MoRbSeO<sub>6</sub> in P312, No. 149, uniaxial strain ∥ [11-20]: +3%; AM05+U; DOS within ~0.2 eV of E<sub>F</sub>: 0.194 states/eV per atom